LDA on r2SCAN+rVV10 geometries gives a free-standing (110) slab of nonpolar orthorhombic (Pbcn) Hf₀.₅Zr₀.₅O₂ with 4 cation layers (indexed on a 5.0 × 5.7 × 5.2 Å cell, Hf and Zr in alternate planes, with 2 H2O taken up on each face per 39 Å² cell) (remark: the same calculation in r2SCAN+rVV10 missed its lab check) a surface energy (mean of both faces, relative to the crystal and free H2O at 0 K) of -0.17 J/m² and an energy change from the bare film (per H2O taken up, negative if favorable) of -2.129 eV.
PBEsol on r2SCAN+rVV10 geometries gives a freestanding (001)-oriented tetragonal HfO₂ (P42/nmc) thin film with a thickness of 6 cation layers (indexed on a 3.6 × 3.6 × 5.2 Å cell, bare) (remark: not checked against measurements; it may have no barrier to the lower form; only metastable) a surface energy (mean of both faces) of 1.44 J/m², an energy relative to the bulk monoclinic (P21/c) phase of 516.6 meV per cation and a magnitude of the difference between its faces' vacuum levels of 0.00 eV.